| crystal | space group | theory | mean atomic volume [A^3/atom] |
|---|---|---|---|
| Y3SnSe2 | C2/c | DFT (r2SCAN) | 26 |